Crystal & System & Method & Remark & Result \\
\hline
AlN(10-10), with one F on each top Al and one H on each top N & etch step *Al + *NH2 + HF(g) → *Al-F + NH3(g) (HF turning NH2 into NH3; once the site has reacted with 1 HF), 0.93 nm² cell & HSE06-D3(BJ)//r²SCAN+rVV10 & not checked against measurements; a higher saddle may lie on the way; the saddle covers only a later part of the step & activation barrier relative to the adsorbed reactants 0.18 eV; TS energy relative to isolated reactants -0.33 eV; maximum energy increase from any state to any later state along the reaction path, counting desorption 1.13 eV \\
rearranged form of bare C54-TiSi2(001), after adsorbing 7.7 I per nm² & 1.57 nm² slab cell & r²SCAN+rVV10 & a rebuilt layer, which a real surface needn't reach & mean Bader charge of lifted surface Ti bonded to 4 I from the added atoms, before modification 1.20 e; mean Bader charge of lifted surface Ti bonded to 4 I from the added atoms, after modification 1.54 e; average length of the intact Ti–Si back bonds before surface modification (lifted surface Ti bonded to 4 added I) 2.591 Å; final mean length of the Ti–Si back bonds that survive modification, for surface Ti lifted and bonded to 4 added I 2.704 Å \\
Mo thermal ALD on Mo(111) (precursor: Mo(C6H5C2H5)2, reactant: H2O) & doses: 10 Pa for 2 s then 100 Pa for 10 s, with 5 s purges, PhEt: ethylbenzene & a mean-field microkinetic model on r²SCAN+rVV10//rev-vdW-DF2 (worse than guessing on published processes) & this model missed its lab check; the precursor already loosens a ligand as it lands; the model has no sink for the precursor's carbon, so any that stays limits growth; saturation is unsure, as dense layers rebuild the surface; near this end, growth that counts as self-limited may still rise with the dose & bottom of the ALD process temperature window, scan of 50–400 °C 400 °C \\
a-InGaZnO4 at a low density of 5.24 g/cm³ & hydroxyl's O at interstitial H (charge -1; with two electrons trapped on metals) & HSE06 ΔSCF on r²SCAN geometries & a learned potential made the glass; without the cell's charged background, about 0.2 eV higher per unit of positive charge; some sites may ionize in a larger cell; some sites aren't minima in HSE06; most sites include a lasting rearrangement of the glass; most sites are probably less stable than at charge +1 & mean shift in O 1s core-electron binding energy (ΔCEBE) across 34 sites, measured from the oxygen average in the defect-free film 1.02 eV; minimum ΔE_B(O 1s) over 34 sites, referenced to the mean for O in the defect-free film 0.00 eV; maximum ΔE_B(O 1s) over 34 sites, referenced to the mean for O in the defect-free film 1.76 eV \\